{"formula": "monoclinic Ga2ZnCu2Se4S", "sg": "Cm, monoclinic", "xc": "DFT (PBEsol)", "energy of mixing ΔE_mix (reference states: Cu2ZnGa2S5 and Cu2ZnGa2Se5, both in space group Cm) [meV atom⁻¹]": 7.272}
{"formula": "monoclinic Ga2ZnCu2Se3S2", "sg": "Cm, monoclinic", "xc": "AM05", "remark": "doubtful: it includes the strain energy of another functional's geometry", "energy of mixing ΔE_mix (reference states: Cu2ZnGa2S5 and Cu2ZnGa2Se5, both in space group Cm) [meV atom⁻¹]": -5.234}